Zr2Ti2NbN5 (space group C2/m), (100) surface, 4.5 Å film | GGA-PBE | density of states within about 0.2 eV of the Fermi energy: 0.565 states/eV per atom
rhombohedral Zr2CO (space group R-3m), (10-10) surface, 3.8 Å thick | DFT-LDA | density of states within about 0.2 eV of the Fermi energy: 0.600 states/eV per atom
monoclinic InAg (space group C2/m) | WC | density of states within about 0.2 eV of the Fermi energy: 0.327 states/eV per atom
Cu2NiSn (space group P21/m) | r²SCAN | density of states within about 0.2 eV of the Fermi energy: 0.404 states/eV per atom
orthorhombic NiZrSi2 (space group Pmn2_1) | GGA-PBE | density of states within about 0.2 eV of the Fermi energy: 0.283 states/eV per atom
SnAlY2Ge2, (100)-oriented film, ≈10-Å-thick layer with the outermost Y substituted by La, indices in the ordered crystal's lattice basis | DFT-LDA (remark: doubtful) | density of states within about 0.2 eV of the Fermi energy: 0.527 states/eV per atom
Zr3Ga2 (space group P4/mbm), (100) surface, 7.4 Å film | GGA-PBE | density of states within about 0.2 eV of the Fermi energy: 1.472 states/eV per atom
tetragonal CdCoIrSi (space group P4mm) | GGA-PBEsol | density of states within about 0.2 eV of the Fermi energy: 0.517 states/eV per atom | mean carrier speed at the Fermi energy: 3.972 10⁵ m/s | spin polarization near E_F: -6.07 % | largest single-site spin moment (m_max): 0.202 μB
trigonal YSc2N3 (space group P-3m1), (10-10) surface, 11.3 Å thick | GGA-PBE | density of states within about 0.2 eV of the Fermi energy: 0.315 states/eV per atom
hexagonal Pb2W (space group P6_222), (0001) surface, 7.6 Å thick | GGA-PBE | density of states within about 0.2 eV of the Fermi energy: 1.317 states/eV per atom
Os (space group P63/mmc), (10-10) surface, 9.4 Å film | r²SCAN | density of states within about 0.2 eV of the Fermi energy: 0.924 states/eV per atom
D0a Ni3Ta, (100) surface, 6.4 Å thick | r²SCAN | density of states within about 0.2 eV of the Fermi energy: 0.440 states/eV per atom
EuGe2-type barium disilicide, (11-20) surface, 12.2 Å thick | GGA-PBE | density of states within about 0.2 eV of the Fermi energy: 0.310 states/eV per atom
hexagonal Pt2Si3 (space group P6_3/mmc), (0001) surface, 12.1 Å thick | rev-vdW-DF2 | density of states within about 0.2 eV of the Fermi energy: 0.305 states/eV per atom
HfZrSe2Te2 (space group P2/m), sheet, 2 layers | DFT-LDA | density of states within about 0.2 eV of the Fermi energy: 0.210 states/eV per atom
tetragonal VTa2C3 (space group I4/mmm) | WC | density of states within about 0.2 eV of the Fermi energy: 0.395 states/eV per atom
tetragonal AuSrSi3 (space group I4mm), (100) surface, 8.8 Å thick | DFT-LDA (remark: doubtful) | density of states within about 0.2 eV of the Fermi energy: 0.283 states/eV per atom
SrBa4, (100)-oriented film, parent-cubic {210} orientation, thickness of about 11 Å, with replacement of the outermost barium by lanthanum | GGA-PBEsol | density of states within about 0.2 eV of the Fermi energy: 1.739 states/eV per atom
silver subfluoride (Ag2F) (space group P-3m1), (11-20) surface, 7.4 Å thick | revPBE+D3(BJ) | density of states within about 0.2 eV of the Fermi energy: 0.131 states/eV per atom
Y2Sc2Si3 (space group P-6m2), (11-20) surface, 7.1 Å film | r²SCAN | density of states within about 0.2 eV of the Fermi energy: 0.724 states/eV per atom
monoclinic NbHfSe4 (space group P2/m), isolated sheet, 2-layer stack | PBE+D3(BJ) | density of states within about 0.2 eV of the Fermi energy: 0.429 states/eV per atom
orthorhombic platinum silicide, (001) surface, 14.9 Å thick | WC | density of states within about 0.2 eV of the Fermi energy: 0.362 states/eV per atom
tetragonal NiLaBN (space group P4/nmm), (100) surface, 3.7 Å thick | DFT-LDA | density of states within about 0.2 eV of the Fermi energy: 0.548 states/eV per atom
NbNiSi (space group F-43m), (110) surface, 3.9 Å film | DFT-LDA | density of states within about 0.2 eV of the Fermi energy: 1.287 states/eV per atom